Calculated properties

formula & space group & functional & remark & E_form [eV per atom] \\
\hline
CsKCa2P2 & P4mm & HSE06 hybrid DFT & - & -0.85 \\
W₂FeB₂ & P4/mbm, tetragonal & MS-B86bl & doubtful: it includes the strain energy of another functional's geometry & -0.38 \\
GeSi4C5 & Cm & PET-OMat-S (machine-learned potential) & - & -0.14 \\
TiRhCoGa & F4̄3m, cubic & HSE06 hybrid DFT & not the ground state & -0.89 \\
CsRbCa₂Bi₂ & P4mm, tetragonal & DFT (PBEsol) & - & -0.74 \\
AuGa₃As₂Se₂ & P4̄m2, tetragonal & SCAN & doubtful: it includes the strain energy of another functional's geometry & -0.33 \\
Ag₃CuSe₂ & R3̄m, rhombohedral & DFT (PBEsol) & - & 0.14 \\
ScAgGa & P6̄m2, hexagonal & DFT-LDA & - & -0.52 \\